DFT results

According to harmonic transition-state theory on rev-vdW-DF2, the reaction HN(CH3)2* → N(CH3)2* + H* on Si-terminated tetragonal MoSi2(112) precovered with 14.5 Si per nm² (1.24 nm² cell) (remark: this method missed its lab check on clean surfaces' barriers; the surface itself rearranges; the layer rearranges into a higher form than its reference, and a lower one may exist; the layer is metastable) has a log10(kf/s⁻¹) at 200 °C of 6.7, a log10(kf/s⁻¹) at 300 °C of 7.8 and a log10(kf/s⁻¹) at 400 °C of 8.6.

According to transition-state theory on HSE06-D3(BJ)//r2SCAN+rVV10, the reaction O-H* + Hf(OtBu)4 → O-Hf(OtBu)3* + tBuOH (Hf(OtBu)4 = tetrakis(tert-butoxo)hafnium) at a full inhibitor layer of trimethoxy(propyl)silane (bound by Si(nPr)(OMe)3 + H* → SiC5H13O2* + CH4O; 2.8 per nm²), less one molecule per cell, on amorphous SiO2 surface with an OH density of 4.1 nm⁻² (1.45 nm² cell, gas at 10 Pa) (remark: not checked against measurements; crowded by its periodic images; one patch of a glass that a learned potential made; the slab has a lower form; with estimated vibrations) has an Arrhenius Ea of the reaction from the adsorbed state at 250 °C of 1.81 eV and a log10[k(250 °C)/s⁻¹] for the adsorbed precursor state reacting of -9.3.

At the HSE06 ΔSCF on r2SCAN geometries level, an O atom (neighbours Ga at 1.87 Å (which has 4 O), Zn at 1.97 Å (4 O), Zn at 2.02 Å (4 O), Zn at 2.05 Å (4 O); 3.07 Å from the defect) at an O vacancy holding one H (charge +1; as H on metal; the missing O was bonded to 4 Zn; nearest metals Zn at 1.8 Å, Zn at 2.0 Å, Zn at 2.5 Å, Zn at 3.0 Å and Ga at 3.0 Å) in amorphous Ga-Zn-O with Ga:Zn = 1:2 (remark: not checked against measurements; a learned potential made the glass; without the cell's charged background, about 0.2 eV higher per unit of positive charge) shows an O 1s BE shift vs. mean O BE of the defect-free film of 0.50 eV.

At the ωB97M-V//ωB97X-D3(BJ) level, gaseous SiH3(SMe) (name: (methanethiolato)silane) (remark: not checked against measurements; the ion is at best metastable) shows an EA (adiabatic, anion made up of loosely associated fragments) of -0.11 eV and a VDE (anion optimizes to a loose complex of fragments) of 3.25 eV.

At the RPBE level, 4-atom Fe nucleus on a W(110) substrate (unreacted with the surface) (remark: the same calculation in r2SCAN+rVV10 missed its lab check) shows an energy of the heaped or upright form less the flat-lying form of 1.67 eV.

At the PBE0-D3(BJ)/SMD//B3LYP-D4 level, the aqueous reaction CH6O6Si4 (SMILES C[Si]12O[SiH]3O[SiH](O[SiH](O3)O1)O2) + H3PO4 → CH9O10PSi4 (SMILES C[Si]1(OP(=O)(O)O)O[SiH]2O[SiH](O)O[SiH](O2)O1) (undissociated molecules at 1 mol/L in pure water, no explicit solvent) (remark: checked against only a few measurements) shows a free-energy change ΔG from reactants to products at 25 °C of -55.3 kJ mol⁻¹.

According to DFT-LDA, anatase TiO2 with 2 Ti replaced by Si in a supercell of 8 formula units (one quasi-random cell, stress-free, space group C2/m, the ideal anatase cell's axes a ≤ b, single domain at 0 K and fixed strain) (remark: the same calculation in r2SCAN+rVV10 missed its lab check) has an avg. static dielectric constant κ of 28.1, a static dielectric tensor component εaa of 30.5, a static permittivity εb of 31.1 and an εc(0) of 22.6.

At the LAK on r2SCAN geometries level, an O atom (bonded to 1 In, 1 Ga and 1 Zn; to 2 In, 1 Ga and 1 Zn without the defect; 3.16 Å from the defect) at interstitial H (charge -1; as H on metal; nearest metals Ga at 1.6 Å, In at 2.0 Å, Ga at 2.9 Å, Ga at 3.1 Å and Ga at 3.1 Å) in amorphous InGaZnO4 of low density (5.24 g/cm³) (remark: such values missed their lab check; a learned potential made the glass; usually not the lowest form at this charge) shows a ¹⁷O quadrupole coupling C_Q (eQV_zz/h) of 3.07 MHz.